Computed values

At the r2SCAN+rVV10 level, a shorted capacitor of wurtzite AlN (0001) between W(110) electrodes (8 cation planes thick, bcc W strained to fit the film, abrupt single-domain model, at the interface that the polarization points away from) (remark: not checked against measurements) shows a d_int (last cation plane of the film to first plane of the electrode) of 2.62 Å, an intralayer buckling of the electrode's 1st layer of 0.05 Å, a Bader charge summed over the near half of the electrode, per interface area of 4.12 e/nm², an average Bader charge per N atom in the film's outermost N layer of -2.16 e and a maximum N–cation rumpling at the film's termination (positive for N outward) of 0.73 Å.
According to r2SCAN+rVV10, a short-circuited metal-insulator-metal stack (metal: Pt(111), insulator: wurtzite Al0.67Sc0.33N(0001)) (8 cation planes thick, ordered alloy with zigzag chains of the rarer cation, at -2% biaxial strain, fcc Pt strained to fit the film, abrupt single-domain model, at the interface that the polarization points toward) (remark: not checked against measurements) has a d_int (last cation plane of the film to first plane of the electrode) of 2.43 Å, an intralayer buckling of the electrode's 1st layer of 0.13 Å, a Bader charge summed over the near half of the electrode, per interface area of -5.73 e/nm², an average Bader charge per N atom in the film's outermost N layer of -2.19 e and a maximum N–cation rumpling at the film's termination (positive for N outward) of -0.51 Å.